Compound  Case  Theory  Remark  Result
SiIOC(CH3)(CHC(CH3)(O))* → acac* + SiI* over NiSi(010), Ni/Si termination, axes b < a < c  acac: acetylacetonate  harmonic transition-state theory on RPBE//rev-vdW-DF2  -  log10(k1/s⁻¹), forward step, T = 200 °C 12.5; log10(k1/s⁻¹), forward step, T = 300 °C 12.6; log10(k1/s⁻¹), forward step, T = 400 °C 12.6; lg(k_rev/s⁻¹) at 300 °C, site-normalised, unit coverages 7.6
ZB gallium arsenide  gallium-on-arsenic antisite next to a magnesium substitutional on gallium, charge +3, atom: Ga with 3 As at 2.40 to 2.49 Å and 1 Mg at 2.77 Å, 2.7 Å from the defect  PBEsol ΔSCF on r2SCAN geometries  such values missed their lab check, which had only other elements; one k-point can split like atoms by about 0.3 eV; less sure, as charge may have moved towards the hole  Ga 2p core-level shift (CLS) referenced to the ideal bulk crystal 0.55 eV
Ge(111) with 100% of its topmost atoms present as Ge–H (one H each)  band of the rock of CH3 bonded to Si (mixed with the antisymmetric Si-C stretch of CH3 bonded to Si; the 2nd highest in wavenumber of 3 such; 2 modes per cell) at the reacting site after the step Ge-H* + SiMe3(NMe2) → Ge-SiMe3* + HNMe2, 1.2 nm² cell  DFT (PBEsol)  not checked against measurements; the product may have lower forms  out-of-plane IR intensity per cell 0.0 km/mol
one Br_N substitutional defect in the outermost atomic plane of the ε-TaN(10-11) surface with N termination  Br relaxes off the site  RPBE on rescaled rev-vdW-DF2 geometries  the same calculation in rev-vdW-DF2 missed its lab check on pure metals  E_sub(Br_N), Br from HBr(g) less ½ H2, N to NH3(g) less 3/2 H2 -0.19 eV; impurity segregation energy, E(this site) − E(same site type 4.8 Å deep) -7.74 eV
LaAlO3 in non-crystalline form  reaction La-O + H2 → La-H + H-O of one molecule with one La-O bond, at one 2.5 Å bond picked as typical, with the attacked La bonded to 8 O, and the leaving O to 1 Al and 3 La at angles of 92°, 98° and 104° to the bond, with the molecule beside it, before it reacts  r2SCAN+rVV10  a learned potential made the glass; other bonds change too  interatomic distance from the attacked La center to the leaving-group O 2.49 angstrom; distance of the molecule's attacking hydrogen atom from the attacked lanthanum atom 3.44 angstrom; H···H distance (attacking atom of the molecule to transferred atom) 0.75 angstrom; distance between the leaving O and the transferred H 2.41 angstrom
amorphous multicomponent oxide with In, Ga and Zn cations in a mole ratio of 1:1:4  Ga atom (bonded to 4 O; 2.56 Å from the defect) at interstitial H (charge -1; as a hydroxyl; nearest metals Ga at 2.4 Å, Ga at 2.6 Å, Ga at 2.6 Å, Zn at 2.7 Å and Zn at 2.8 Å)  LAK on r2SCAN geometries  such values missed their lab check; a learned potential made the glass; it may ionize in a larger cell; metals trap two of the electrons, and in HSE06 such forms are almost never as stable as charge +1; includes a lasting rearrangement of the glass  ⁷¹Ga NMR quadrupolar coupling parameter C_Q -10.5 MHz
(101)-oriented alpha-cristobalite SiO2 with 4.9 Q3 Si-OH surface sites per nm²  band of the O-H stretch of weakly hydrogen-bonded OH bonded to Si (one mode per cell) at the reacting site before the step Ge-O-H* + Hf(NMe2)4 → Ge-O-Hf(NMe2)3* + HNMe2 (earlier: GeCl4 binds at O-H and loses Cl as HCl, then H2O replaces the grafted group's Cl with OH, releasing HCl (three times)), 1.6 nm² cell  DFT (PBEsol)  such values missed their lab check in r2SCAN+rVV10  harmonic frequency 3628 cm^-1
Cl diffusing along the Σ11 (113)[1-10] STGB of fcc Au  -  DFT (PBEsol)  the same calculation in r2SCAN missed its lab check  segregation energy relative to the most stable site in bulk Au (negative = favourable) -0.46 eV
HO2⁻-mediated oxidation of the Si-C linkage of Si(OH)F2-CH3 (cluster model of low-k OSG) in water  3 further explicit waters, etchant at 1 mol/L, multistep oxidation  ωB97M-V/C-PCM//B3LYP-D4  this method missed its lab check; probably too high, as this functional overestimates saddles with a long O-O bond  Gibbs energy of the second transition state relative to the separated reactants (C-O forms, Si-C breaks and O-O breaks, 25 °C) 90.4 kJ/mol
individual Ni atom on the (110) surface of Ir  -  transition-state theory on RPBE with PBEsol's prefactor  the same calculation in r2SCAN+rVV10 missed its lab check on barriers; the prefactor is assumed, and may be tenfold off  exchange rate per path with a surface atom at 25 °C 2.4e-08 s⁻¹; exchange rate per path with a surface atom at 100 °C 0.00024 s⁻¹; exchange rate per path with a surface atom at 250 °C 8.7 s⁻¹; exchange rate per path with a surface atom at 400 °C 2900 s⁻¹
amorphous In-Ga oxide (In:Ga = 2:1)  In atom (bonded to 7 O; to 6 O without the defect; 3.04 Å from the defect) at an O vacancy (charge +2; the missing O was bonded to 2 In and 1 Ga; nearest metals Ga at 2.0 Å, In at 2.3 Å, In at 2.5 Å, Ga at 2.7 Å and In at 3.0 Å)  LAK on r2SCAN geometries  such values missed their lab check, which had only other elements; a learned potential made the glass  quadrupole coupling constant C_Q of ¹¹⁵In -212 MHz
reaction TiCpCl3* → TiCl3* + (Cp)* on Al-terminated γ-TiAl(110) precovered with 7.3 CH3 per nm²  1.37 nm² cell  optB88-vdW//rev-vdW-DF2  the same calculation in rev-vdW-DF2 missed its lab check on clean surfaces' barriers; the saddle has no imaginary mode on a rigid slab; the surface itself rearranges; the program warned about an electronic state; counts from the reactant's rearranged layer; a lower path may have been missed; DFT didn't follow the whole path  saddle-point energy with respect to the gaseous reactant 0.59 eV
reactant complex (RC) of the silylation CoCl2(g) + Si2H6(g) → Co(SiH3)Cl(g) + SiH3Cl(g)  quartet  PBE0-D3(BJ)//ωB97X-D3(BJ)  not checked against measurements  H(298 K) − ΣH(free reactants, 298 K) -44.0 kJ/mol
CH2CHCCH2 on the (110) surface of molybdenum precovered with 8.0 oxygen atoms per nm²  1.12 nm² cell  r2SCAN+rVV10//rev-vdW-DF2  the same calculation in rev-vdW-DF2 missed its lab check on clean surfaces; the layer rearranges into a higher form than its reference, and a lower one may exist  formation energy referenced to gas-phase CH4 and H2 3.32 eV; ΔE_ads relative to the clean surface (positive = weaker adsorption) 1.04 eV
a single Al adatom at a B step (with a triangular microfacet), with Ge in every second site of its edge, of Al(111)  -  transition-state theory on PBEsol with r2SCAN+rVV10's prefactor  the same calculation in r2SCAN+rVV10 missed its lab check on barriers; the adatom is metastable, as it's lower once it enters or rearranges the surface; the added element's arrangement is assumed; only a scale, as the barrier is under 3 kT  hop frequency per pathway for crossing the descending step at 250 °C 2.2e+11 s⁻¹; hop frequency per pathway for crossing the descending step at 400 °C 3.9e+11 s⁻¹
polar orthorhombic (Pca21) ZrO2 with Mg on 6.25% of the cation sites and Mo on 6.25% of the cation sites  stress-free, one quasi-random Zr28Mg2Mo2O64 cell, uniform polarization reversal through the tetragonal structure  DFT-LDA  not checked against measurements  polarization switching barrier 26.0 meV per formula unit; energy difference between the reversed and initial states at fixed dopant positions -1.1 meV per formula unit; Ps along c (ΔP/2) 56.4 μC/cm2